Computed values

We ran PBEsol on La2SiO5 (lanthanum monosilicate) in #141 and found that its bulk modulus B_0 is 125 GPa.
When SbTaO4 in #88 is calculated with PBEsol, the effective mass of electrons is 0.82 m₀.
When TlCs2Cl3 in #71 ((001)-plane biaxial strain: +0.75%) is calculated with HSE06 (remark: without LO-TO splitting), the highest Γ-point phonon frequency is 121 cm^-1.
We ran r2SCAN+rVV10 on Au5Nb in #65 and found that its V/N is 17.4 Å^3/atom.
We ran HSE06 on Nb2FePb3O9 in #164 and found that its magnetic moment per atom is 0.27 μB/atom.
We ran PBEsol on PbSnIn2 in #119 (-2% axial strain in the [010] direction) and found that its V/N is 27.0 Å^3/atom.
We ran PBEsol on In2Zn2YLa in #164 and found that its in-plane ρλ product is 15.55 10⁻¹⁶ Ω m², its bulk resistivity × MFP, c direction is 26.95 10⁻¹⁶ Ω m², its ν (Hill average) is 0.228, its longitudinal sound velocity v_l (polycrystalline) is 4.266 km/s, its speed of sound (shear waves, polycrystal) is 2.531 km/s and its elastic Debye temperature θ_D is 291.8 K.
When SnRuNb6 in #200 is calculated with LDA, the density of states within about 0.2 eV of the Fermi energy is 0.880 states/eV per atom.
When TiRb2F4Cl2 in #12 is calculated with PBE0, the computed VBM–CBM gap is 5.76 eV.
When Zn3LiTlO4 in #8 is calculated with LDA, the effective mass of electrons is 0.59 m₀.
We ran HISS on Pd3Cu2 in R-3m (at 8 GPa) and found that its V/N is 13.3 Å^3/atom.
We ran MACE-MPA-0 (machine-learned potential) on RuAgZnSn in F-43m (on the lattice of RuRhZnSn) (remark: without LO-TO splitting) and found that its highest Γ-point phonon frequency is 192 cm^-1.
When RhIr3Mo4 in #139 is calculated with PBEsol, the E_f is -0.29 eV per atom.
We ran r2SCAN on Ta2NbRu6Pt3 in C2/m (at 6 GPa) and found that its lowest q = 0 optical phonon frequency ν_opt (minus sign if imaginary) is 98.38 cm^-1.
We ran PBEsol on GaNiHf2 in #123 and found that its direction-averaged ρλ is 10.63 10⁻¹⁶ Ω m², its in-plane ρλ product is 10.17 10⁻¹⁶ Ω m², its ν (Hill average) is 0.349, its longitudinal sound velocity v_l (polycrystalline) is 4.054 km/s, its speed of sound (shear waves, polycrystal) is 1.952 km/s and its elastic Debye temperature θ_D is 256.6 K.
When NbZrSe4 in #119 is calculated with PET-OMAD-S (machine-learned potential), the E_f is -0.90 eV per atom.